- dimerized Si(100)-(2×1) with one terminal Si-H bond per dimer atom, etch step (*Si)2(*SiH)Si(OH) + HF(g) → (*Si)(*SiH)SiF(OH) + *SiH (HF breaking the Si-Si back bond), 1.18 nm² slab model: r2SCAN+rVV10 (remark: this method missed its lab check on barriers; a lower path may exist) activation energy from the adsorbed state 1.77 eV, relative TS energy (separated reactants = 0) 1.22 eV, E_a,rev 2.03 eV
- H-covered Si(001)-2×1, with its top layer of Ge, reaction H* + H* → H2(g) (recombinative desorption) with one atom from each of two neighbouring top atoms that aren't dimerised (GeH-H and GeH-H), 2.36 nm² cell: HSE06-D3(BJ)//r2SCAN+rVV10 (remark: r2SCAN+rVV10 missed its lab check on barriers; a lower path may exist) reaction barrier 2.19 eV, activation energy of the reverse reaction starting from the adsorbed products 2.27 eV
- a-Al₂O₃ with a surface OH coverage of 7.2 per nm², reaction C3H9Si* + H2 → C3H10Si + H* at a full inhibitor layer of hexamethyldisilazane (bound by SiMe3(NHSiMe3) + H* → SiC3H9* + SiC3H11N; 2.7 per nm²), slab cell with a surface area of 1.11 nm²: ωB97M-V//r2SCAN+rVV10 (remark: r2SCAN+rVV10 missed its lab check on layers' densities and losses; one patch of a glass that a learned potential made; the slab has a lower form) activation barrier from the adsorbed state 2.29 eV, E_TS − E(separated reactants) 2.21 eV, adsorbed-product state energy with respect to the isolated reactants 1.06 eV, overall reaction energy, separated reactants to separated products 1.49 eV, desorption energy E_des of the gas-phase product 0.43 eV
- otherwise H-covered Ge(110), reaction PH2C(CH3)3(g) → PHC(CH3)3* + H* (dissociative adsorption) at two bonded surface atoms (bare Ge and bare Ge), 1.36 nm² cell: RPBE//r2SCAN+rVV10 (remark: r2SCAN+rVV10 missed its lab check on barriers) activation energy from the adsorbed state 0.94 eV, saddle-point energy relative to the separated reactants 0.69 eV, E_a,rev 0.93 eV
- a-SiO₂ with a surface OH coverage of 4.1 per nm², reaction OH* + BuPO3H2 → O2P(OH)Bu* + H2O (BuPO3H2 = butylphosphonic acid), slab cell with a surface area of 1.45 nm²: optB88-vdW//r2SCAN+rVV10 (remark: r2SCAN+rVV10 missed its lab check on barriers; one patch of a glass that a learned potential made; the slab has a lower form) activation barrier from the adsorbed state 1.03 eV, E_TS − E(separated reactants) -0.70 eV
- I-covered Co(0001) (1.2 I atoms per nm² on the terrace), etch step *CoI + *I → CoI2(g) (the Co is an adatom, and takes I from the terrace), A = 0.84 nm² per surface cell: RPBE//r2SCAN+rVV10 (remark: not checked against measurements) activation energy E_a 0.06 eV, E_a,rev (from the adsorbed products) 0.04 eV
- otherwise H-terminated Ge(001)-(2×1) with one Sn atom as the dimer partner of the first atom, reaction Cl* + H* → HCl(g) (recombinative desorption) at neighbouring atoms of two dimers in one row (Ge-Cl and Ge-H), lateral cell area of 2.56 nm²: rev-vdW-DF2//r2SCAN+rVV10 (remark: r2SCAN+rVV10 missed its lab check on barriers; no saddle was found) reaction barrier 1.85 eV
- NH₂/NH-terminated β-Si₃N₄(0001) (6.0 NH₂ nm⁻², 6.0 NH nm⁻²), reaction N-H* + N-SiH2(NEt2)* → (N)2SiH2* + HNEt2 (later ligand exchange; following N-H* + SiH2(NEt2)2 → N-SiH2(NEt2)* + HNEt2; the grafted Si is bonded to one NH of the surface), lateral cell area of 1.50 nm²: rev-vdW-DF2//r2SCAN+rVV10 (remark: r2SCAN+rVV10 missed its lab check on barriers) reaction barrier 1.86 eV, activation energy of the reverse reaction starting from the adsorbed products 1.55 eV
- amorphous-phase GeS₂, reaction Ge-S + HF → Ge-F + H-S of one molecule with one Ge-S bond, for the bond with the lowest-energy transition state found: rev-vdW-DF2 on r2SCAN+rVV10 geometries (remark: barely checked against measurements; a learned potential made the glass; probably about 0.2 eV too low, to judge by coupled cluster on molecules; the molecule may have easier ways to react; a higher saddle may lie on the way) E_act with respect to the molecule's most favorable state next to the bond 0.15 eV
- otherwise clean 2×1-reconstructed Si(001) with one P atom at the closest like top site that shares no bond with the site, reaction Cl* + H* → HCl(g) (recombinative desorption) at the two atoms of one dimer (Si-Cl and Si-H), lateral cell area of 2.36 nm²: rev-vdW-DF2//r2SCAN+rVV10 (remark: r2SCAN+rVV10 missed its lab check on barriers; no saddle was found) reaction barrier 2.69 eV
- amorphous-phase HfO₂, reaction Hf-O + NH3 → Hf-NH2 + H-O of one molecule with one Hf-O bond, single typical site: bond length 2.25 Å, Hf under attack with 6 O neighbors, departing O with 3 Hf neighbors and angles to the bond of 106° and 140°: r2SCAN on r2SCAN+rVV10 geometries (remark: barely checked against measurements; a learned potential made the glass; other bonds change too; probably about 0.2 eV too low, to judge by coupled cluster on molecules; the search is unsure in glasses with a metal; includes the molecule's move from another atom, where it may react more easily; the attacked bond doesn't fully break) E_act with respect to the molecule's most favorable state next to the bond 1.80 eV
- H-passivated Si(001)-(2×1) with one C atom immediately below the reaction site, reaction Ge2H6(g) + H* → GeH3* + GeH4(g) (exchange with a surface group; the molecule's Ge atom gives one of its own H atoms to the leaving group, and takes the surface's) at a surface Si atom, lateral cell area of 2.36 nm²: RPBE//r2SCAN+rVV10 (remark: not checked against measurements) activation energy from the adsorbed state 1.24 eV, saddle-point energy relative to the separated reactants 1.61 eV, activation energy of the reverse reaction starting from the adsorbed products 1.31 eV, energetic span δE, max(E_j − E_i) with state j after state i, desorption included 1.61 eV
- bare W(110) surface, reaction Si(OH)(OtBu)3 → C12H27O4Si* + H* (by C-H scission; Si(OH)(OtBu)3 = tris(tert-butoxy)(hydroxy)silane), slab cell with a surface area of 1.13 nm²: RPBE//r2SCAN+rVV10 (remark: r2SCAN+rVV10 missed its lab check on barriers; crowded by its periodic images; the adsorbed molecule has a nearly broken bond) activation barrier from the adsorbed state 0.52 eV
- bare Ru(0001) surface, reaction MoF6 → MoF5* + F*, slab cell with a surface area of 1.01 nm²: rev-vdW-DF2//r2SCAN+rVV10 (remark: r2SCAN+rVV10 missed its lab check on barriers) activation barrier from the adsorbed state 0.05 eV, E_TS − E(separated reactants) -1.45 eV
- SnF₄(001) surface, ligand transfer F* + SiCl2(CH3)2 → Cl* + SiFCl(CH3)2, which hands Cl to a top Sn atom (originally bonded to 6 F), A = 1.65 nm² per surface cell: rev-vdW-DF2//r2SCAN+rVV10 (remark: r2SCAN+rVV10 missed its lab check on barriers; a higher saddle may lie on the way) activation energy from the adsorbed state 0.90 eV, transition-state energy vs. reactants at infinite separation 0.36 eV, E_a,rev (from the adsorbed products) 1.47 eV, highest overall barrier between any state and a later state, with the desorption step counted 0.90 eV
- Cu2O(100) with 5.6 bridging OH per nm² (a model of copper's native oxide), reaction O-H* + WF6 → O-WF5* + HF, 1.43 nm² cell: HSE06-D3(BJ)//r2SCAN+rVV10 (remark: r2SCAN+rVV10 missed its lab check on barriers) activation barrier from the adsorbed state 0.77 eV, E_TS − E(separated reactants) 0.08 eV